DFT results

[r2SCAN+rVV10 with HSE06 band edges] Ag3NbSe2S2 (Cmm2), Pm on Ag's site, site 4c at 0.25 0.25 0.5 (remark: further charges may be stable): zero phonon line (hole capture at charge 0) = 1.27 eV, relaxation energy (hole capture at charge 0) = 0.45 eV, mean phonon energy (hole capture at charge 0) = 12 meV, classical barrier to nonradiative capture (hole capture at charge 0) = 0.37 eV, emission peak if radiative (hole capture at charge 0) = 0.81 eV, emission width at 300 K (hole capture at charge 0) = 0.36 eV
[r2SCAN+rVV10] InSb2Se (C2/m): layer electron affinity = 3.81 eV, layer thickness between outermost nuclei = 5.06 Å, layer spacing in the crystal = 6.93 Å, shortest contact between layers = 3.60 Å
[HSE06] HfSiO4 (I4_1/amd), B_i diffusion, zircon-type, triply positive: migration barrier (along [0 0 1]) = 0.60 eV
[r²SCAN] sigma-Ta2Al (P4_2/mnm), (110) facet, terminated by Al (out of TaAl2) over Ta6Al2: work function = 4.36 eV
[r2SCAN with HSE06 band edges] Cu4Zr7S16 (R3m), Zr-site vanadium, site 9b at 0.16 0.84 0.39: transition level above valence band (+1/0) = 0.35 eV, transition level below conduction band (+1/0) = 0.74 eV, transition level above valence band (0/-1) = 0.70 eV, transition level below conduction band (0/-1) = 0.39 eV
[HSE06] Hg2ZnS3 (Cmc2_1), Li_Hg defect (remark: further charges may be stable): transition level above valence band (+1/-1) = 0.10 eV, transition level below conduction band (+1/-1) = 1.16 eV
[r²SCAN] BaNb0.75Sn0.25O3 (Pm-3m), substitutionally disordered alloy: mixing energy = 19.1 meV/atom, interaction parameter = 0.510 eV per shared site, net spin moment = 0.03 μB/atom, density = 6.80 g/cm³, volume above Vegard's law = 0.2 %
[r2SCAN+rVV10] Y3NTe3 (P2_1/c), neutral V_Te defect, site 4e at 0.01 0.23 0.69, Te-rich: formation energy = 4.03 eV
[r2SCAN+rVV10] Cd4TeSe3 (P-43m), (210) surface, ending in half a plane of Se over Cd, from the bulk band edges: ionization energy = 6.23 eV
[HSE06] RbZn4(BO3)3 (P2/c), H_i defect: transition level above valence band (+1/-1) = 3.70 eV, transition level below conduction band (+1/-1) = 1.07 eV
[r2SCAN with HSE06 band edges] zinc-blende GaAs (F-43m), interstitial Mo: zero phonon line (hole capture at charge 0) = 0.78 eV, relaxation energy (hole capture at charge 0) = 0.17 eV, mean phonon energy (hole capture at charge 0) = 21 meV, lower bound on the Huang Rhys factor (hole capture at charge 0) = 8.1, classical barrier to nonradiative capture (hole capture at charge 0) = 0.54 eV, emission peak if radiative (hole capture at charge 0) = 0.61 eV
[HSE06] Cd3SiO5 (P4/nmm), interstitial H: transition level above valence band (+1/0) = 2.50 eV, transition level below conduction band (+1/0) = 0.02 eV